Simulation summary

Li2Bi2SO3 (Imm2) by MACE-MPA-0+D3(BJ) (machine-learned potential) → formation energy -1.4 eV/atom
FeNiAs6 (C2/m) by DFT (PBE) → formation energy -0.2 eV/atom
MnTi2HfO6 (R3) by DFT (r2SCAN) (remark: doubtful: it includes the strain energy of another functional's geometry) → formation energy -3.0 eV/atom
GaAlNSb (Pmm2) by DFT (PBE) (remark: doubtful) → formation energy -0.1 eV/atom
NaH2N (P42/ncm) by PBE+D3(BJ) → formation energy -0.4 eV/atom; vs measured: NaH2N (Fddd): formation enthalpy = -123.8 kJ/mol (298.15 K)
KYScTaO6 (P4mm) by PBE+D3(BJ) → formation energy -3.1 eV/atom
In5GaP6 (Pm) by DFT (r2SCAN) (remark: doubtful: it includes the strain energy of another functional's geometry) → formation energy -0.4 eV/atom
LaBi2Pb (P4/mmm) by BLYP → formation energy -0.4 eV/atom
HoCrAs (Pnma) by DFT (PBE) → formation energy -0.7 eV/atom
zirconium(IV) silicate (Cmmm) by r²SCAN+D3(BJ) → formation energy -3.1 eV/atom; vs measured: ZrSiO4 (phase not stated): formation enthalpy = -2033.4 kJ/mol (298 K)
Ti2CoNiSi2 (Amm2) by DFT (PBEsol) → formation energy -0.9 eV/atom
ZrAgZnC2 (I-4m2) by DFT (r2SCAN) → formation energy 0.4 eV/atom
ordered Ga0.5In0.5Sb (P3m1) by DFT (LDA) → formation energy -0.1 eV/atom
Sn2C (Imma) by DFT (LDA) → formation energy 0.7 eV/atom
KH2N (I-4) by DFT (PBEsol) → formation energy -0.4 eV/atom; vs measured: KH2N (P21/m): formation enthalpy = -128.9 kJ/mol (single crystal, 298 K)
LiAlHf2O6 (Pmm2) by SevenNet-l3i5 (machine-learned potential) → formation energy -2.9 eV/atom